DFT results

Fe5GaGe2 (I4/mmm) | PBEsol+DMFT | highest long-lived on-site d-electron moment in the paramagnetic (PM) phase: 2.277 μB | largest instantaneous d-electron local moment: 2.558 μB
PdAg6 (R-3m), at 10 GPa | r²SCAN | theoretical VBM–CBM gap: 0.00 eV
GaI2 (Cm) | mTASK | theoretical VBM–CBM gap: 3.31 eV
AgInPb5 (P4/mmm) | MS-PBEl | electronic DOS in a window of about ±0.2 eV centered on the Fermi energy: 0.503 states/eV per atom
Na2CdSnSSe3 (Cm) | LDA (remark: doubtful: it includes the strain energy of another functional's geometry) | formation energy from the elements: -0.69 eV per atom
ε-Fe2N-type ditungsten carbide, +1.6% strain applied along the [0001] axis | r²SCAN | volume: 12.6 Å³/atom
FeGa4Al (I4/mcm), +3% strain applied along the [110] axis | PBEsol+DMFT | highest long-lived on-site d-electron moment in the paramagnetic (PM) phase: 0.512 μB | largest instantaneous d-electron local moment: 1.732 μB | ratio of the quasiparticle effective mass to the band mass: 1.405
Cs2CrBr6 (Fm-3m), uniaxial [110] strain of +3%, laterally clamped | r²SCAN | theoretical VBM–CBM gap: 0.00 eV
ordered HgSnSe0.5Te1.5 (C2/m) | PBEsol | formation energy from the elements: -0.21 eV per atom
CuGa2PS2 (I-4m2), uniaxial [001] strain of +4.5%, laterally clamped | LDA (remark: doubtful: the gap is so narrow that the bands may be inverted) | electron band mass: 0.07 mₑ
Pd3Zn2In (P4/mmm) | r²SCAN | formation energy from the elements: -0.56 eV per atom
HfTi2Ni4Sb4 (Ama2) | r²SCAN | theoretical minimum direct band gap: 0.668 eV
Na2ZnBr4 (Cmmm), +2% biaxial strain parallel to (001) | HSEsol | theoretical minimum direct band gap: 4.337 eV
ErZrCo2 (P4/mmm) | PBEsol | mass per unit volume: 9.510 g/cm³ | average distance from each atom to its closest neighbor: 2.725 Å | unit-cell parameter a: 3.179 Å | unit-cell parameter c: 6.503 Å | mean bond length between the Er site and its 14 nearest neighbours: 3.020 Å
Nb5W4 (I4/mmm) | MACE-MPA-0 (machine-learned potential) | volume: 17.2 Å³/atom
CrIr7 (Fm-3m), +3% biaxial strain parallel to (111) | MS-PBEl | electronic DOS in a window of about ±0.2 eV centered on the Fermi energy: 0.828 states/eV per atom | spin polarisation near the Fermi level: 17.12 % | largest local magnetic moment (spin contribution): 2.519 μB | energy difference ΔE with respect to the unstrained lattice: 57.39 meV/atom | avg. in-plane stress (+ = tension): 20.65 GPa